Task: estimate the DFT (PBE) result for wurtzite CuI (space group P63mc).
Answer: lattice parameter a 4.288 angstrom, c-axis length 7.058 angstrom, mass density 5.627 g/cm³, average nearest-neighbor distance 2.631 angstrom, minimum first-shell coordination distance d_min of I 2.631 angstrom and maximum first-shell bond length around iodine 2.633 angstrom
In experiments on it, a = 4.31 Å (β (wurtzite), high-temperature phase, stable 402-440 C, high-temperature X-ray diffraction). In experiments on CuI (F-43m), the density is 5.63 g/cm³ (298 K).

Task: estimate the DFT (PBE) result for monoclinic CsH2AsO4 (space group No. 11) ([100] axis strained uniaxially by +0.5%).
Answer: lattice parameter a 5.217 angstrom, unit-cell parameter b 6.638 angstrom, c-axis length 8.164 angstrom, mass density 3.372 g/cm³, average nearest-neighbor distance 1.516 angstrom and minimum first-shell coordination distance d_min of Cs 3.192 angstrom
Measurements on unstrained CsH2AsO4 (I-42d) find a density of 3.53 g/cm³ (single crystal).